monoclinic Li2SnO3 (lithium metastannate) (space group C2/m) by a calculation of effective masses (r2SCAN on HSE06's structure, without spin-orbit coupling) -> mean hole effective mass m_h* 2.53 m0, electron density-of-states effective mass 0.45 m0, electron effective mass in the lightest direction 0.43 m0, heaviest principal electron mass 0.53 m0, energy of the next band above the CBM at the same k-point, relative to the CBM 3.11 eV, valence-band DOS effective mass 11.79 m0
tetragonal TlFeOF2 (space group P4/mmm) by r2SCAN, averaged at 300 K -> mean hole effective mass m_h* 1.33 m0
monoclinic Mg3In2N4 (magnesium indium nitride) (space group C2) by r2SCAN, averaged at 300 K -> mean hole effective mass m_h* 1.49 m0
RbICl2 (space group Pa-3) by r2SCAN+rVV10, averaged at 300 K -> mean hole effective mass m_h* 3.98 m0
rhombohedral Tl2CaO2 (thallium calcium oxide) (space group R-3m) by a calculation of effective masses (r2SCAN on HSE06's structure, without spin-orbit coupling) -> mean hole effective mass m_h* 0.94 m0, electron density-of-states effective mass 1.86 m0, electron effective mass in the lightest direction 0.45 m0, heaviest principal electron mass 1.50 m0, energy of the next band above the CBM at the same k-point, relative to the CBM 0.48 eV, valence-band DOS effective mass 3.93 m0
příbramite (copper antimony diselenide) by r2SCAN+D4, averaged at 300 K -> mean hole effective mass m_h* 1.71 m0
SrGe2B2O8 (space group Pnma) by r2SCAN, averaged at 300 K -> mean hole effective mass m_h* 19.12 m0
tetragonal Cs2RhH5 (cesium rhodium hydride) (space group P4/mmm) by r2SCAN, averaged at 300 K -> mean hole effective mass m_h* 8.05 m0
antifluorite K2O (space group Fm-3m) by a calculation of effective masses (r2SCAN on HSE06's structure, without spin-orbit coupling) -> mean hole effective mass m_h* 5.71 m0, electron density-of-states effective mass 0.42 m0, electron effective mass in the lightest direction 0.42 m0, heaviest principal electron mass 0.42 m0, energy of the next band above the CBM at the same k-point, relative to the CBM 3.76 eV, valence-band DOS effective mass 23.13 m0
orthorhombic YSBr (space group Pmmn) by r2SCAN, averaged at 300 K -> mean hole effective mass m_h* 0.65 m0
diopside-type CaMgGe2O6 by r2SCAN, averaged at 300 K -> mean hole effective mass m_h* 3.40 m0
Cu2HgI4 (space group P-42m) by r2SCAN, averaged at 300 K -> mean hole effective mass m_h* 1.20 m0